Calculated properties

Crystal; Theory; Remark; Result
reaction cyclo[CCHCHCHCH]* → CHCHCHCCH* on Si-terminated MnP-type RhSi(011) (axes b < a < c); rev-vdW-DF2; this method missed its lab check; forward activation barrier from the adsorbed reactant 1.43 eV
the reaction AlCl2* → AlCl* + Cl* on Al-terminated θ-CuAl2(001); r2SCAN+rVV10//rev-vdW-DF2; the same calculation in rev-vdW-DF2 missed its lab check; forward activation barrier from the adsorbed reactant 0.57 eV
CH2CHCCH2* → CH2CHCCH* + H* on Rh(211); rev-vdW-DF2; this method missed its lab check; forward activation barrier from the adsorbed reactant 0.35 eV
C2H2* → 2 CH* on Si-terminated Mo5Si3(110); rev-vdW-DF2; this method missed its lab check; "forward activation barrier from the adsorbed reactant 1.57 eV; ETS relative to the gas-phase reactant -1.15 eV"
the reaction MoO(NH3)* → Mo(NH2)(OH)* on Mo/N-terminated β-Mo2N(001); optB88-vdW//rev-vdW-DF2; the same calculation in rev-vdW-DF2 missed its lab check; forward activation barrier from the adsorbed reactant 1.27 eV
decomposition of adsorbed Ta(NH)Br3 to adsorbed Ta(NH)Br2 and adsorbed Br on the nitrogen-terminated (10-11) face of ε-TaN; optB88-vdW//rev-vdW-DF2; the same calculation in rev-vdW-DF2 missed its lab check; forward activation barrier from the adsorbed reactant 0.08 eV
*AlHBr2 → *AlBr2 + *H on Al3Ti(110) (Al-terminated); optB88-vdW//rev-vdW-DF2; the same calculation in rev-vdW-DF2 missed its lab check; "forward activation barrier from the adsorbed reactant 0.41 eV; ETS relative to the gas-phase reactant -1.65 eV"
the reaction Mo((CH3)3CN)2* → Mo(CH3C(CH2)(CH3)N)((CH3)3CN)* + H* on Si-terminated tetragonal MoSi2(112); optB88-vdW//rev-vdW-DF2; the same calculation in rev-vdW-DF2 missed its lab check; forward activation barrier from the adsorbed reactant 1.87 eV
CHNH(a) → HCN(a) + H(a) on NiAl(110)-Al/Ni; r2SCAN+rVV10//rev-vdW-DF2; the same calculation in rev-vdW-DF2 missed its lab check; forward activation barrier from the adsorbed reactant 1.50 eV
conversion of cyclo[CH2CHCHCHCHCHCHCH]* to cyclo[CCH2CHCHCHCHCHCH]* + H* over PtSi(011) (Si-terminated, axes chosen so that b < a < c); r2SCAN+rVV10//rev-vdW-DF2; the same calculation in rev-vdW-DF2 missed its lab check; forward activation barrier from the adsorbed reactant 1.17 eV
the reaction CH3CH(CH3)NCHCNC(CH2)CH2* → CH3CH(CH2)NCHCNC(CH2)CH2* + H* on Ni(111); RPBE//rev-vdW-DF2; -; forward activation barrier from the adsorbed reactant 1.08 eV
SiH2Cl* → SiHCl* + H* on Ir(111); rev-vdW-DF2; "this method missed its lab check; the saddle is mainly another motion than the bond's breaking"; forward activation barrier from the adsorbed reactant 0.07 eV